* thallium silver indium chloride (TlAgInCl₆) [#5]: r2SCAN+rVV10 mean Bader basin volume (Tl) 31.2 Å³, mean Bader basin volume (Ag) 16.9 Å³, mean Bader basin volume (In) 13.8 Å³, mean Bader basin volume (Cl) 31.4 Å³
* SrMnO(BO$_3$) [Pnma]: r2SCAN+U mean Bader basin volume (Sr) 16.9 Å³, mean Bader basin volume (Mn) 8.2 Å³, mean Bader basin volume (B) 1.6 Å³, mean Bader basin volume (O) 14.0 Å³
* Sc$_8$Co$_2$Ru [C2/m]: DFT (r2SCAN) mean Bader basin volume (Sc) 13.6 Å³, mean Bader basin volume (Co) 32.2 Å³, mean Bader basin volume (Ru) 40.6 Å³
* KCuPuCl$_6$ [P$\bar{1}$]: r2SCAN+U+rVV10 mean Bader basin volume (K) 21.5 Å³, mean Bader basin volume (Cu) 11.9 Å³, mean Bader basin volume (Pu) 18.6 Å³, mean Bader basin volume (Cl) 32.8 Å³
* SrAgBiCl$_6$ [P$\bar{3}$1c]: r2SCAN+rVV10 mean Bader basin volume (Ag) 20.2 Å³, mean Bader basin volume (Sr) 18.9 Å³, mean Bader basin volume (Bi) 20.4 Å³, mean Bader basin volume (Cl) 32.2 Å³
* Eu3TaO6 [R-3]: DFT (r2SCAN) mean Bader basin volume (Eu) 17.8 Å³, mean Bader basin volume (Ta) 9.2 Å³, mean Bader basin volume (O) 15.4 Å³
* ZrNi$_4$Ge$_2$ [P4$_2$/mnm]: DFT (r2SCAN) mean Bader basin volume (Zr) 13.9 Å³, mean Bader basin volume (Ni) 11.9 Å³, mean Bader basin volume (Ge) 15.3 Å³
* La$_2$Sc$_2$Ge$_2$C [I4/mmm]: DFT (r2SCAN) mean Bader basin volume (La) 25.0 Å³, mean Bader basin volume (Sc) 11.0 Å³, mean Bader basin volume (Ge) 36.5 Å³, mean Bader basin volume (C) 16.7 Å³
* MgTi$_3$V$_5$O$_{16}$ [P1]: r2SCAN+U mean Bader basin volume (Mg) 4.6 Å³, mean Bader basin volume (Ti) 7.0 Å³, mean Bader basin volume (V) 7.4 Å³, mean Bader basin volume (O) 13.0 Å³
* Cu$_6$Au$_3$Ge [P2$_1$/m]: DFT (r2SCAN) mean Bader basin volume (Cu) 11.3 Å³, mean Bader basin volume (Au) 18.4 Å³, mean Bader basin volume (Ge) 14.8 Å³
* Y$_4$PtTe$_2$S [P2/m]: r2SCAN+rVV10 mean Bader basin volume (Y) 16.1 Å³, mean Bader basin volume (Pt) 36.0 Å³, mean Bader basin volume (Te) 39.8 Å³, mean Bader basin volume (S) 29.1 Å³
* Rb$_8$HBr$_3$Cl$_4$ [R$\bar{3}$m]: r2SCAN+rVV10 mean Bader basin volume (Rb) 29.9 Å³, mean Bader basin volume (H) 29.1 Å³, mean Bader basin volume (Br) 47.2 Å³, mean Bader basin volume (Cl) 40.5 Å³
* PuPt$_2$Si$_2$ [P4/nmm]: DFT (r2SCAN) mean Bader basin volume (Pu) 19.6 Å³, mean Bader basin volume (Pt) 22.5 Å³, mean Bader basin volume (Si) 11.4 Å³
* nickel disulfide (NiS$_2$) [P2$_1$/c]: r2SCAN+rVV10 mean Bader basin volume (Ni) 11.5 Å³, mean Bader basin volume (S) 18.9 Å³
* Y$_4$Fe$_3$C$_5$ [C2/m]: DFT (r2SCAN) mean Bader basin volume (Y) 15.4 Å³, mean Bader basin volume (Fe) 17.4 Å³, mean Bader basin volume (C) 13.6 Å³
* Ca$_3$Ag$_5$F$_{12}$ [P$\bar{6}$2m]: DFT (r2SCAN) mean Bader basin volume (Ag) 17.8 Å³, mean Bader basin volume (Ca) 11.4 Å³, mean Bader basin volume (F) 13.3 Å³